Crystal  System  Theory  Remark  Result
t-HfO2 (101) slab in vacuum (P42/nmc, 5 cation layers)  indexed on a 3.6 × 3.6 × 5.2 Å cell, with 5 H2O taken up on each face per 45 Å² cell  LDA on r²SCAN+rVV10 geometries  not checked against measurements; it may have no barrier to the lower form; only metastable  energy relative to the bulk monoclinic (P21/c) phase and free H2O at 0 K -186.7 meV per cation
reaction RhCl* + H* → Rh* + HCl* on Si-terminated MnP-type RhSi(011) (axes b < a < c)  -  r²SCAN+rVV10//rev-vdW-DF2  this method puts whole depositions too far uphill  reaction energy (each species adsorbed separately) 1.54 eV
the reaction 1/3 Ru3(CO)12(g) + 2 O2(g) → Ru(s) + 4 CO2(g)  -  optB88-vdW//rev-vdW-DF2  this method missed its lab check, putting depositions too far uphill  electronic reaction energy -9.40 eV; reaction free energy with each gas at 1 bar (200 °C) -10.15 eV; reaction free energy with each gas at 1 bar (300 °C) -10.31 eV; reaction free energy with each gas at 1 bar (400 °C) -10.47 eV
a free-standing (101) film of 6 cation layers cut from tetragonal (P42/nmc) ZrO2  indexed on a 3.6 × 3.6 × 5.2 Å cell, bare, doped with 1 Si for Zr per 45 Å² cell, dopants in the second cation layer  one-shot HSE06 on r²SCAN+rVV10 orbitals and geometries  not checked against measurements  solution energy (taking up α-cristobalite and giving off monoclinic ZrO2) 0.862 eV per Si